According to r2SCAN+SOC, Ir3Si2 (#12) has an electronic density of states near the Fermi level (within about 0.4 eV) of 0.214 states/eV per atom.
According to DFT-LDA, Ti5Ga (#65) has an electronic density of states near the Fermi level (within about 0.2 eV) of 1.312 states/eV per atom.
At the PET-OMat-S (machine-learned potential) level, Zn4IrCu (#139) shows a V/N of 17 Å³/atom.
According to mBEEF, ZrHfCN (I-4m2) has a V/N of 12 Å³/atom.
According to GGA-PBEsol, Cu2MnZrSe4 (#38) (in the unit cell of Cu2MnZrS4) has a highest phonon frequency at q = 0 for the cell used in the calculation of 323.3 1/cm and a maximum site-projected spin moment of 3.654 μ_B.
At the r2SCAN+D3(BJ) level, 1T-titanium diselenide shows a lowest zone-centre optic mode frequency (negative when imaginary) of 145.1 1/cm.
According to DFT-LDA, ordered In0.5Ga0.25Al0.25P0.75Sb0.25 (#8) (ε_biax = -2% in the (001) plane) (remark: doubtful: the gap is so narrow that the bands may be crossed or inverted) has a calculated lowest direct bandgap of 0.133 eV.
At the r²SCAN level, YRuGa (P-62m) shows an electronic density of states near the Fermi level (within about 0.2 eV) of 0.719 states/eV per atom.
According to rVV10+SOC, PdGa2S4 (#12) (in the unit cell of FeGa2S4) has an electronic density of states near the Fermi level (within about 0.2 eV) of 0.512 states/eV per atom.
According to LAK, dimolybdenum carbide (#162) has a V/N of 13 Å³/atom.
At the r²SCAN level, RbTlO2 (#160) shows a density of 7.871 g/cm^3, a mean nearest-neighbour distance of 2.456 Å, a unit cell dimension a of 3.465 Å, a c of 19.59 Å and a ⟨dNN⟩ (Rb site, 6-fold coordination) of 2.874 Å.
At the HSE level, LaY3Fe4C4 (#107) shows a calculated band gap Eg of 0.0 eV.
According to r2SCAN+D3(BJ), ordered Ba0.5Ca0.5I0.25Br1.75 (#8) (in the unit cell of Sr2Ca2IBr7) has a mean nearest-neighbour distance of 2.945 Å and a ⟨dNN⟩ (Ba site, 6-fold coordination) of 3.174 Å.
According to GGA-PBEsol, ordered Ta0.5Nb0.5Co3 (#123) has a V/N of 12 Å³/atom.
At the r2SCAN-L level, RbKAuSb (#40) shows an electron effective mass m* of 0.44 m_e.
According to PET-OMAD-S (machine-learned potential), RbScO2 (#194) (under an applied pressure of 4.5 GPa) (remark: without LO-TO splitting) has a highest phonon wavenumber at q = 0 (without LO–TO splitting) of 614 1/cm.